Computed values

crystal, symmetry, system, functional, result, measured
orthorhombic Ga₃PAsSb, #44, -, PET-OMat-S (machine-learned potential), minimum optical phonon frequency ω_min at the Γ point (imaginary modes negative) 59.77 1/cm, -
nickeline (NiAs), P63/mmc, -, DFT-PBEsol, minimum optical phonon frequency ω_min at the Γ point (imaginary modes negative) 114.0 1/cm, -
cubic Laves phase ScNi₂, -, -, SevenNet-l3i5 (machine-learned potential), minimum optical phonon frequency ω_min at the Γ point (imaginary modes negative) 114.3 1/cm, -
hexagonal ordered W₀.₅Mo₀.₅Te₂, #187, (0001)-plane biaxial strain: +2%, rev-vdW-DF2, minimum optical phonon frequency ω_min at the Γ point (imaginary modes negative) 24.08 1/cm, -
α-quartz SiO₂, -, 6 GPa, DFT-PBE, minimum optical phonon frequency ω_min at the Γ point (imaginary modes negative) 139.6 1/cm; average high-frequency dielectric constant 2.608; long-wavelength index of refraction (isotropic average) 1.615; birefringence Δn (ne − no) 0.013, "SiO2 (quartz, P3121) at ambient pressure: refractive index 1.54 (at 633 nm), size of the birefringence 0.009 (approximate value); SiO2 (α-quartz, P3121) at ambient pressure: electronic permittivity 2.4"
LiIn2Sn, Fm-3m, -, DFT-PBEsol, minimum optical phonon frequency ω_min at the Γ point (imaginary modes negative) 77.10 1/cm, -
trigonal MoSi₂C₃, #156, -, SevenNet-l3i5 (machine-learned potential), minimum optical phonon frequency ω_min at the Γ point (imaginary modes negative) 27.74 1/cm, -
rhombohedral ZnGeN₂, #160, (0001)-plane biaxial strain: -0.8%, DFT-PBEsol, minimum optical phonon frequency ω_min at the Γ point (imaginary modes negative) 118.1 1/cm, -